Simulation summary

Cd$_{2}$HfO$_{4}$ (P4$_{1}$22, No. 91), F$_\text{O}$ by a hydrogen-like model (on r2SCAN's band mass) (remark: a hydrogen-like estimate) → fluorine donor binding energy below the conduction band edge with the HSE06 hybrid functional 0.02 eV, deepest defect transition level measured from the nearer of the VBM and CBM (HSE06) 0.02 eV
ZrSi$_{3}$S$_{8}$ (P2$_{1}$, No. 4), F$_\text{S}$ by the study of a defect in HSE06 (with r2SCAN+rVV10's lattice and size correction) → fluorine donor binding energy below the conduction band edge with the HSE06 hybrid functional 0.10 eV, deepest defect transition level measured from the nearer of the VBM and CBM (HSE06) 0.10 eV